Computed values

Crystal; Case; Theory; Isotropic ¹⁴N hyperfine coupling a [MHz]; Axial ¹⁴N hyperfine coupling b (A∥ = a + 2b) [MHz]; Quadrupole coupling eQVzz/h of ¹⁴N [MHz]; Net spin on the atom (in its Voronoi cell) [electrons]
2H-AlN; oxygen-on-nitrogen substitution complexed with a nitrogen vacancy, charge +1, spin 1/2, about Cs symmetry, nucleus: N with 4 Al at 1.87 to 1.90 Å, 3.68 Å from the atom with the most spin, mean of 2 alike; PBEsol on HSE06 geometries; 6.83; 1.11; 0.25; 0.023